Computed values

Crystal, Space group, Theory, Average volume per atom [Å³ per atom]
YAlTeO6, P-31c, r²SCAN+rVV10, 12